{"compound": "Zn₃S₂Te (112̄0) surface", "space_group": "P3m1", "system": "7.9 Å film", "method": "r2SCAN meta-GGA", "theoretical minimum vertical band gap [eV]": 2.384}
{"compound": "AlPSiS", "space_group": "P3m1", "system": "atomically thin sheet, 3 layers", "method": "HSE06+D3", "theoretical minimum vertical band gap [eV]": 1.267}
{"compound": "MgSO₄", "space_group": "I4̄", "method": "HSEsol", "theoretical minimum vertical band gap [eV]": 7.440}
{"compound": "Sr₂SiO₄ (001) surface", "space_group": "Fddd", "system": "9.7 Å film", "method": "HISS", "theoretical minimum vertical band gap [eV]": 5.758}